Cd3AlGa2Sb3Te3 (space group Cm, No. 8)
functional: PBEsol
remark: doubtful: the gap is so narrow that the bands may be inverted
hole effective mass (harmonic mean over directions): 0.059 m_0

PtGeS2Se (space group C2/m, No. 12)
functional: r2SCAN+rVV10
hole effective mass (harmonic mean over directions): 0.874 m_0
Hill shear modulus: 15.08 GPa
E_VRH: 38.71 GPa
Poisson's ratio νH in the Hill approximation: 0.284

YAgSSe (space group R-3m)
functional: optB88-vdW
hole effective mass (harmonic mean over directions): 1.063 m_0

ordered MoSe1.5Te0.5 (space group P-6m2, No. 187)
functional: PBEsol+SOC
remark: doubtful
hole effective mass (harmonic mean over directions): 1.000 m_0

Y2Ag2TeSSe2 (space group Cm)
functional: LDA
hole effective mass (harmonic mean over directions): 0.400 m_0

CsRbSrSe2O8 (space group R3m, No. 160)
functional: r²SCAN
remark: doubtful
hole effective mass (harmonic mean over directions): 8.248 m_0

Zn3Mg3Se5Te (space group P3m1, No. 156)
functional: r²SCAN
hole effective mass (harmonic mean over directions): 0.493 m_0

SrBa3S4 (space group R-3m)
functional: mTASK
hole effective mass (harmonic mean over directions): 0.913 m_0

Rb4K2OTe2 (space group I4/mmm)
functional: r2SCAN+D3(BJ)-ATM
hole effective mass (harmonic mean over directions): 0.728 m_0
ω_max(Γ) of the simulation cell: 326.0 cm^-1
mixing enthalpy with respect to Fm-3m Rb6OTe2 and Fm-3m K6OTe2: 3.485 meV atom⁻¹

ordered MgGe2Te1.5Se1.5 (space group Cm, No. 8)
functional: TM
remark: doubtful
hole effective mass (harmonic mean over directions): 0.303 m_0

SrIn2P2 (space group R-3m, No. 166)
functional: PBEsol
remark: doubtful: the gap is so narrow that the bands may be inverted
hole effective mass (harmonic mean over directions): 0.063 m_0

ordered Rb0.5K1.5S (space group P-4m2, No. 115)
functional: GAM
remark: doubtful
hole effective mass (harmonic mean over directions): 3.221 m_0